We ran r2SCAN+rVV10//rev-vdW-DF2 on the reaction N2H4* → NH2NH* + H* on Rh(111) (remark: not checked against measurements; the slab's lower magnetic state isn't used) and found that its reaction energy (each species adsorbed separately) is -0.50 eV.
We ran r2SCAN on hydrogen in an interstitial position in AuAl2 (Fm-3m, cubic) (another low-lying configuration, hydrogen surrounded by 1 gold and 2 aluminum atoms, 1.56 Å from the nearest aluminum position in the pristine host) (remark: rough, from a coarse k-mesh) and found that its relaxation volume is 4.3 Å³.
We ran r2SCAN+rVV10//rev-vdW-DF2 on W(CH3)6* on Si-terminated t-WSi2(112) (remark: the same calculation in rev-vdW-DF2 missed its lab check on binding energies) and found that its harmonic free energy of adsorption at 10 Pa (200 °C) is 0.66 eV, its harmonic free energy of adsorption at 10 Pa (300 °C) is 0.91 eV and its harmonic free energy of adsorption at 10 Pa (400 °C) is 1.16 eV.
When the gas-phase dissociation WO2(NH2)⁺ → WO(NH2) + O⁺ is calculated with ωB97M-V//ωB97X-D3(BJ) (remark: not checked against measurements), the dissociation energy at 0 K is 12.42 eV.
We ran ωB97M-V//ωB97X-D3(BJ) on gaseous ReS3⁺ (singlet, cation of: rhenium trisulfide) and found that its electronic energy of the triplet relative to the singlet is 0.16 eV.
We ran PBEsol on the solute Mo on the (0001) surface of Ru (P63/mmc) (unreconstructed, with the B step (close-packed, with a triangular microfacet), on the vicinal (01-19) surface with terraces 10.5 Å wide on average, between A and B steps in turn, one Mo per 8.1 Å of step, with Mo attached to the step as an adatom) and found that its height above the unrelaxed step edge is -0.29 Å, its offset from the unrelaxed step edge towards the lower terrace is 2.28 Å and its shortest Mo-Ru distance is 2.43 Å.
We ran rev-vdW-DF2//r2SCAN+rVV10 on the etch step (*Si)3Si(NH2) + HF(g) → (*Si)2SiF(NH2) + *SiH (HF breaking the Si-Si back bond) on Si(111) with a single hydrogen atom chemisorbed on each first-layer silicon atom (1.15 nm² slab model) (remark: not checked against measurements) and found that its adsorption energy before reaction (negative if bound) is -0.52 eV and its reaction energy (from the separated reactants to the product) is -0.31 eV.
When the SiFCH3* → SiCH3* + F* step on the Si-terminated RhSi(011) slab (MnP prototype, axes b < a < c) is calculated with harmonic transition-state theory on optB88-vdW//rev-vdW-DF2 (remark: the same calculation in rev-vdW-DF2 missed its lab check on barriers), the log10 of the forward rate constant in s⁻¹ (200 °C) is 8.6, the log10 of the forward rate constant in s⁻¹ (300 °C) is 9.3, the log10 of the forward rate constant in s⁻¹ (400 °C) is 9.8 and the log10 of the backward rate constant in s⁻¹ (300 °C, per site at unit coverages) is 9.0.
We ran r2SCAN+rVV10 on HF/TiO2(110) (rutile, 2.6 molecules nm⁻² adsorbed on the clean surface) (A = 1.15 nm² per surface cell) (remark: a rebuilt layer, which a real surface needn't reach; sensitive to the slab's thickness) and found that its mean Bader charge before the modification (surface Ti bonded to 1 F of the added atoms) is 2.33 e, its mean Bader charge after the modification (surface Ti bonded to 1 F of the added atoms) is 2.39 e, its mean length of the intact back bonds to O before the modification (surface Ti bonded to 1 F of the added atoms) is 1.961 Å and its mean length of the intact back bonds to O after the modification (surface Ti bonded to 1 F of the added atoms) is 1.974 Å.
When a Ge atom (bonded to 2 O at 1.83 to 1.85 Å and 1 Ge at 2.64 Å; 0.0 Å from the defect's centre; 1.5 Å into the amorphous GeO2 from the interface) at a Ge dangling bond (backed by two O and one Ge) (charge -1; 1.5 Å into the amorphous GeO2 from the interface) in a stack of model structure 2 for the GeO2-on-Ge(001) system is calculated with r2SCAN ΔSCF on HSE06 geometries (remark: atoms' shifts narrowly missed their lab check; one small model of the interface; includes this model's interface dipole), the core-level Ge 2p binding-energy shift (relative to the mean line inside the Ge without the defect) is -0.56 eV.
When Ti_2 cluster on the clean GaAs(110) surface (best structure found, including reacted configurations) is calculated with r2SCAN+rVV10 (remark: it reacts with the surface, and a lower structure may well be missing), the shortest Ti-Ti distance within the cluster is 3.35 Å, the shortest distance to a surface As atom is 2.42 Å, the net Bader charge on the cluster is 2.70 e, the net Hirshfeld spin moment on the cluster is 1.4 μB and the adhesion energy against the free cluster frozen in this shape (positive if bound) is 7.27 eV.
We ran HSE06 on manganese substituting for lanthanum in A-La2O3 (ground-state structure at each charge state q) (remark: the supercell may bias an open shell's anisotropy; not checked against measurements) and found that its transition level above the valence band top at a hydrostatic volume change of -1.5% (+2/0) is 1.404 eV, its transition level above the valence band top at a hydrostatic volume change of +1.5% (+2/0) is 1.510 eV, its transition level above the valence band top at -2% biaxial strain in the (001) plane (+2/0) is 1.584 eV, its transition level above the valence band top at +2% biaxial strain in the (001) plane (+2/0) is 1.250 eV, its transition level above the valence band top at -1% strain under uniaxial stress along [100] in the most favourable orientation (+2/0) is 1.426 eV and its transition level above the valence band top at +1% strain under uniaxial stress along [100] in the most favourable orientation (+2/0) is 1.408 eV.
We ran transition-state theory on optB88-vdW//r2SCAN+rVV10 on the reaction Mo(PhEt)2 → Mo(PhEt)* + PhEt* (Mo(PhEt)2 = bis(ethylbenzene)molybdenum) at a full inhibitor layer of butylphosphonic acid (bound by BuPO3H2 → PC4H10O3* + ½ H2; 5.6 per nm²), less one molecule per cell, on clean TiN (100) facet (1.78 nm² slab cell, gas phase at 10 Pa) (remark: not checked against measurements; a structure isn't fully relaxed; a surface atom is drawn up, over an unknown barrier; from a constrained structure, not a true saddle; its electronic state is in doubt; the final products' energy is unknown; the top may be a constrained point on the way into the layer; with estimated vibrations) and found that its log10 of the net rate per site in s⁻¹, ignoring competing reactions (150 °C) is -90.5, its log10 of the net rate per site in s⁻¹, ignoring competing reactions (250 °C) is -73.6 and its log10 of the net rate per site in s⁻¹, ignoring competing reactions (350 °C) is -62.0.
When the ionizing collision of an electron with a free ZrHCl2 molecule producing ZrHCl + Cl⁺ + 2e is calculated with CCSD(T)//ωB97X-D3(BJ) (remark: not checked against measurements), the thermochemical threshold energy at 0 K is 18.29 eV.
When the tetragonal polymorph of ZrO2 (P42/nmc) with 12.5% of its cation sites taken by Y and 12.5% by Ta (zero external stress, random alloy modelled by one Zr24Y4Ta4O64 SQS) is calculated with LDA (remark: the same calculation in r2SCAN+rVV10 missed its lab check), the energy relative to the polar Pca21 phase is -19.0 meV per formula unit.
When the gas-phase reaction Zr(OMe)4(thf) → Zr(OMe)4 + THF (thf: tetrahydrofuran) is calculated with CCSD(T)//PBE0-D3(BJ) (remark: not checked against measurements), the bond dissociation enthalpy at 298 K is 55.0 kJ/mol.